Relaxed structures from a DFT study of ZrN (Fm-3m); in compression along [100]

They can include metastable forms, forms that only their symmetry keeps from distorting, and reference structures, such as a clean host or a free molecule. Many lattices were held, and may come from another functional.

The crystal (ZrN), relaxed in r2SCAN with its compressive strain held at 0.8% and its other strains free:
{"group": "I4/mmm", "cell": {"a": 3.248, "c": 4.549}, "sites": [["N", "2b", 0, 0, 0.5], ["Zr", "2a", 0, 0, 0]]}

The crystal (ZrN), relaxed in r2SCAN with its compressive strain held at 2% and its other strains free:
{"group": "I4/mmm", "cell": {"a": 3.255, "c": 4.494}, "sites": [["N", "2b", 0, 0, 0.5], ["Zr", "2a", 0, 0, 0]]}

The crystal (ZrN), relaxed in r2SCAN with its compressive strain held at 4% and its other strains free:
{"group": "I4/mmm", "cell": {"a": 3.269, "c": 4.403}, "sites": [["N", "2b", 0, 0, 0.5], ["Zr", "2a", 0, 0, 0]]}

The crystal (ZrN), relaxed in r2SCAN with its compressive strain held at 6% and its other strains free:
{"group": "I4/mmm", "cell": {"a": 3.281, "c": 4.311}, "sites": [["N", "2b", 0, 0, 0.5], ["Zr", "2a", 0, 0, 0]]}

The crystal (ZrN), relaxed in r2SCAN with its compressive strain held at 8% and its other strains free:
{"group": "I4/mmm", "cell": {"a": 3.295, "c": 4.219}, "sites": [["N", "2b", 0, 0, 0.5], ["Zr", "2a", 0, 0, 0]]}

The crystal (ZrN), relaxed in r2SCAN with its compressive strain held at 10% and its other strains free:
{"group": "I4/mmm", "cell": {"a": 3.313, "c": 4.127}, "sites": [["N", "2b", 0, 0, 0.5], ["Zr", "2a", 0, 0, 0]]}

The crystal (ZrN), relaxed in r2SCAN with its compressive strain held at 12% and its other strains free:
{"group": "I4/mmm", "cell": {"a": 3.331, "c": 4.036}, "sites": [["N", "2b", 0, 0, 0.5], ["Zr", "2a", 0, 0, 0]]}

The crystal (ZrN), relaxed in r2SCAN with its compressive strain held at 14% and its other strains free:
{"group": "I4/mmm", "cell": {"a": 3.347, "c": 3.944}, "sites": [["N", "2b", 0, 0, 0.5], ["Zr", "2a", 0, 0, 0]]}

The crystal (ZrN), relaxed in r2SCAN with its compressive strain held at 16% and its other strains free:
{"group": "I4/mmm", "cell": {"a": 3.369, "c": 3.852}, "sites": [["N", "2b", 0, 0, 0.5], ["Zr", "2a", 0, 0, 0]]}

The crystal (ZrN), relaxed in r2SCAN with its compressive strain held at 18% and its other strains free:
{"group": "I4/mmm", "cell": {"a": 3.399, "c": 3.761}, "sites": [["N", "2b", 0, 0, 0.5], ["Zr", "2a", 0, 0, 0]]}

The crystal (ZrN), relaxed in r2SCAN with its compressive strain held at 20% and its other strains free:
{"group": "I4/mmm", "cell": {"a": 3.431, "c": 3.669}, "sites": [["N", "2b", 0, 0, 0.5], ["Zr", "2a", 0, 0, 0]]}

The crystal (ZrN), relaxed in r2SCAN with its compressive strain held at 22% and its other strains free:
{"group": "I4/mmm", "cell": {"a": 3.476, "c": 3.577}, "sites": [["N", "2b", 0, 0, 0.5], ["Zr", "2a", 0, 0, 0]]}

The crystal (ZrN), relaxed in r2SCAN with its compressive strain held at 24% and its other strains free:
{"group": "I4/mmm", "cell": {"a": 3.548, "c": 3.485}, "sites": [["N", "2b", 0, 0, 0.5], ["Zr", "2a", 0, 0, 0]]}

The crystal (ZrN), relaxed in r2SCAN with its compressive strain held at 26% and its other strains free:
{"group": "I4/mmm", "cell": {"a": 3.726, "c": 3.394}, "sites": [["N", "2b", 0, 0, 0.5], ["Zr", "2a", 0, 0, 0]]}

The crystal (ZrN), relaxed in r2SCAN with its compressive strain held at 25% and its other strains free:
{"group": "I4/mmm", "cell": {"a": 3.619, "c": 3.44}, "sites": [["N", "2b", 0, 0, 0.5], ["Zr", "2a", 0, 0, 0]]}

The crystal (ZrN), relaxed in r2SCAN with its compressive strain held at 24% and its other strains free:
{"group": "I4/mmm", "cell": {"a": 3.593, "c": 3.485}, "sites": [["N", "2b", 0, 0, 0.5], ["Zr", "2a", 0, 0, 0]]}

The crystal (ZrN), relaxed in r2SCAN with its compressive strain held at 23% and its other strains free:
{"group": "I4/mmm", "cell": {"a": 3.534, "c": 3.531}, "sites": [["N", "2b", 0, 0, 0.5], ["Zr", "2a", 0, 0, 0]]}

The crystal (ZrN), relaxed in r2SCAN with its compressive strain held at 25.5% and its other strains free:
{"group": "I4/mmm", "cell": {"a": 3.684, "c": 3.417}, "sites": [["N", "2b", 0, 0, 0.5], ["Zr", "2a", 0, 0, 0]]}

The crystal (ZrN), relaxed in r2SCAN with its compressive strain held at 24.7% and its other strains free:
{"group": "I4/mmm", "cell": {"a": 3.631, "c": 3.453}, "sites": [["N", "2b", 0, 0, 0.5], ["Zr", "2a", 0, 0, 0]]}

The crystal (ZrN), relaxed in r2SCAN with its compressive strain held at 25% and its other strains free:
{"group": "I4/mmm", "cell": {"a": 3.683, "c": 3.44}, "sites": [["N", "2b", 0, 0, 0.5], ["Zr", "2a", 0, 0, 0]]}

The crystal (ZrN), relaxed in r2SCAN with its compressive strain held at 23.5% and its other strains free:
{"group": "I4/mmm", "cell": {"a": 3.561, "c": 3.508}, "sites": [["N", "2b", 0, 0, 0.5], ["Zr", "2a", 0, 0, 0]]}

The crystal (ZrN), relaxed in PBEsol with its compressive strain held at 0.8% and its other strains free:
{"group": "I4/mmm", "cell": {"a": 3.224, "c": 4.517}, "sites": [["N", "2b", 0, 0, 0.5], ["Zr", "2a", 0, 0, 0]]}

The crystal (ZrN), relaxed in PBEsol with its compressive strain held at 2% and its other strains free:
{"group": "I4/mmm", "cell": {"a": 3.231, "c": 4.462}, "sites": [["N", "2b", 0, 0, 0.5], ["Zr", "2a", 0, 0, 0]]}

The crystal (ZrN), relaxed in PBEsol with its compressive strain held at 4% and its other strains free:
{"group": "I4/mmm", "cell": {"a": 3.243, "c": 4.371}, "sites": [["N", "2b", 0, 0, 0.5], ["Zr", "2a", 0, 0, 0]]}

The crystal (ZrN), relaxed in PBEsol with its compressive strain held at 6% and its other strains free:
{"group": "I4/mmm", "cell": {"a": 3.254, "c": 4.28}, "sites": [["N", "2b", 0, 0, 0.5], ["Zr", "2a", 0, 0, 0]]}

The crystal (ZrN), relaxed in PBEsol with its compressive strain held at 8% and its other strains free:
{"group": "I4/mmm", "cell": {"a": 3.267, "c": 4.189}, "sites": [["N", "2b", 0, 0, 0.5], ["Zr", "2a", 0, 0, 0]]}

The crystal (ZrN), relaxed in PBEsol with its compressive strain held at 10% and its other strains free:
{"group": "I4/mmm", "cell": {"a": 3.283, "c": 4.098}, "sites": [["N", "2b", 0, 0, 0.5], ["Zr", "2a", 0, 0, 0]]}

The crystal (ZrN), relaxed in PBEsol with its compressive strain held at 12% and its other strains free:
{"group": "I4/mmm", "cell": {"a": 3.3, "c": 4.007}, "sites": [["N", "2b", 0, 0, 0.5], ["Zr", "2a", 0, 0, 0]]}

The crystal (ZrN), relaxed in PBEsol with its compressive strain held at 14% and its other strains free:
{"group": "I4/mmm", "cell": {"a": 3.315, "c": 3.916}, "sites": [["N", "2b", 0, 0, 0.5], ["Zr", "2a", 0, 0, 0]]}

The crystal (ZrN), relaxed in PBEsol with its compressive strain held at 16% and its other strains free:
{"group": "I4/mmm", "cell": {"a": 3.335, "c": 3.825}, "sites": [["N", "2b", 0, 0, 0.5], ["Zr", "2a", 0, 0, 0]]}

The crystal (ZrN), relaxed in PBEsol with its compressive strain held at 18% and its other strains free:
{"group": "I4/mmm", "cell": {"a": 3.364, "c": 3.734}, "sites": [["N", "2b", 0, 0, 0.5], ["Zr", "2a", 0, 0, 0]]}

The crystal (ZrN), relaxed in PBEsol with its compressive strain held at 20% and its other strains free:
{"group": "I4/mmm", "cell": {"a": 3.395, "c": 3.643}, "sites": [["N", "2b", 0, 0, 0.5], ["Zr", "2a", 0, 0, 0]]}

The crystal (ZrN), relaxed in PBEsol with its compressive strain held at 22% and its other strains free:
{"group": "I4/mmm", "cell": {"a": 3.439, "c": 3.552}, "sites": [["N", "2b", 0, 0, 0.5], ["Zr", "2a", 0, 0, 0]]}

The crystal (ZrN), relaxed in PBEsol with its compressive strain held at 26% and its other strains free:
{"group": "I4/mmm", "cell": {"a": 3.663, "c": 3.369}, "sites": [["N", "2b", 0, 0, 0.5], ["Zr", "2a", 0, 0, 0]]}

The crystal (ZrN), relaxed in PBEsol with its compressive strain held at 28% and its other strains free:
{"group": "I4/mmm", "cell": {"a": 3.847, "c": 3.278}, "sites": [["N", "2b", 0, 0, 0.5], ["Zr", "2a", 0, 0, 0]]}

The crystal (ZrN), relaxed in PBEsol with its compressive strain held at 24% and its other strains free:
{"group": "I4/mmm", "cell": {"a": 3.558, "c": 3.461}, "sites": [["N", "2b", 0, 0, 0.5], ["Zr", "2a", 0, 0, 0]]}

The crystal (ZrN), relaxed in PBEsol with its compressive strain held at 30% and its other strains free:
{"group": "I4/mmm", "cell": {"a": 4.083, "c": 3.187}, "sites": [["N", "2b", 0, 0, 0.5], ["Zr", "2a", 0, 0, 0]]}

The crystal (ZrN), relaxed in PBEsol with its compressive strain held at 26% and its other strains free:
{"group": "I4/mmm", "cell": {"a": 3.719, "c": 3.369}, "sites": [["N", "2b", 0, 0, 0.5], ["Zr", "2a", 0, 0, 0]]}

The crystal (ZrN), relaxed in RPBE with its compressive strain held at 0.8% and its other strains free:
{"group": "I4/mmm", "cell": {"a": 3.271, "c": 4.582}, "sites": [["N", "2b", 0, 0, 0.5], ["Zr", "2a", 0, 0, 0]]}

The crystal (ZrN), relaxed in RPBE with its compressive strain held at 2% and its other strains free:
{"group": "I4/mmm", "cell": {"a": 3.279, "c": 4.527}, "sites": [["N", "2b", 0, 0, 0.5], ["Zr", "2a", 0, 0, 0]]}

The crystal (ZrN), relaxed in RPBE with its compressive strain held at 4% and its other strains free:
{"group": "I4/mmm", "cell": {"a": 3.292, "c": 4.434}, "sites": [["N", "2b", 0, 0, 0.5], ["Zr", "2a", 0, 0, 0]]}

The crystal (ZrN), relaxed in RPBE with its compressive strain held at 6% and its other strains free:
{"group": "I4/mmm", "cell": {"a": 3.305, "c": 4.342}, "sites": [["N", "2b", 0, 0, 0.5], ["Zr", "2a", 0, 0, 0]]}

The crystal (ZrN), relaxed in RPBE with its compressive strain held at 8% and its other strains free:
{"group": "I4/mmm", "cell": {"a": 3.32, "c": 4.249}, "sites": [["N", "2b", 0, 0, 0.5], ["Zr", "2a", 0, 0, 0]]}

The crystal (ZrN), relaxed in RPBE with its compressive strain held at 10% and its other strains free:
{"group": "I4/mmm", "cell": {"a": 3.338, "c": 4.157}, "sites": [["N", "2b", 0, 0, 0.5], ["Zr", "2a", 0, 0, 0]]}

The crystal (ZrN), relaxed in RPBE with its compressive strain held at 12% and its other strains free:
{"group": "I4/mmm", "cell": {"a": 3.357, "c": 4.065}, "sites": [["N", "2b", 0, 0, 0.5], ["Zr", "2a", 0, 0, 0]]}

The crystal (ZrN), relaxed in RPBE with its compressive strain held at 14% and its other strains free:
{"group": "I4/mmm", "cell": {"a": 3.374, "c": 3.972}, "sites": [["N", "2b", 0, 0, 0.5], ["Zr", "2a", 0, 0, 0]]}

The crystal (ZrN), relaxed in RPBE with its compressive strain held at 16% and its other strains free:
{"group": "I4/mmm", "cell": {"a": 3.4, "c": 3.88}, "sites": [["N", "2b", 0, 0, 0.5], ["Zr", "2a", 0, 0, 0]]}

The crystal (ZrN), relaxed in RPBE with its compressive strain held at 18% and its other strains free:
{"group": "I4/mmm", "cell": {"a": 3.434, "c": 3.788}, "sites": [["N", "2b", 0, 0, 0.5], ["Zr", "2a", 0, 0, 0]]}

The crystal (ZrN), relaxed in RPBE with its compressive strain held at 20% and its other strains free:
{"group": "I4/mmm", "cell": {"a": 3.472, "c": 3.695}, "sites": [["N", "2b", 0, 0, 0.5], ["Zr", "2a", 0, 0, 0]]}

The crystal (ZrN), relaxed in RPBE with its compressive strain held at 24% and its other strains free:
{"group": "I4/mmm", "cell": {"a": 3.623, "c": 3.51}, "sites": [["N", "2b", 0, 0, 0.5], ["Zr", "2a", 0, 0, 0]]}

The crystal (ZrN), relaxed in RPBE with its compressive strain held at 26% and its other strains free:
{"group": "I4/mmm", "cell": {"a": 3.822, "c": 3.418}, "sites": [["N", "2b", 0, 0, 0.5], ["Zr", "2a", 0, 0, 0]]}

The crystal (ZrN), relaxed in RPBE with its compressive strain held at 25% and its other strains free:
{"group": "I4/mmm", "cell": {"a": 3.74, "c": 3.464}, "sites": [["N", "2b", 0, 0, 0.5], ["Zr", "2a", 0, 0, 0]]}

The crystal (ZrN), relaxed in RPBE with its compressive strain held at 24.5% and its other strains free:
{"group": "I4/mmm", "cell": {"a": 3.696, "c": 3.487}, "sites": [["N", "2b", 0, 0, 0.5], ["Zr", "2a", 0, 0, 0]]}

The crystal (ZrN), relaxed in RPBE with its compressive strain held at 24% and its other strains free:
{"group": "I4/mmm", "cell": {"a": 3.678, "c": 3.51}, "sites": [["N", "2b", 0, 0, 0.5], ["Zr", "2a", 0, 0, 0]]}

The crystal (ZrN), relaxed in RPBE with its compressive strain held at 28% and its other strains free:
{"group": "I4/mmm", "cell": {"a": 4.137, "c": 3.326}, "sites": [["N", "2b", 0, 0, 0.5], ["Zr", "2a", 0, 0, 0]]}

The crystal (ZrN), relaxed in RPBE with its compressive strain held at 24.5% and its other strains free:
{"group": "I4/mmm", "cell": {"a": 3.736, "c": 3.487}, "sites": [["N", "2b", 0, 0, 0.5], ["Zr", "2a", 0, 0, 0]]}

The crystal (ZrN), relaxed in RPBE with its compressive strain held at 22.84% and its other strains free:
{"group": "I4/mmm", "cell": {"a": 3.596, "c": 3.564}, "sites": [["N", "2b", 0, 0, 0.5], ["Zr", "2a", 0, 0, 0]]}

The crystal (ZrN), relaxed in RPBE with its compressive strain held at 22% and its other strains free:
{"group": "I4/mmm", "cell": {"a": 3.549, "c": 3.603}, "sites": [["N", "2b", 0, 0, 0.5], ["Zr", "2a", 0, 0, 0]]}
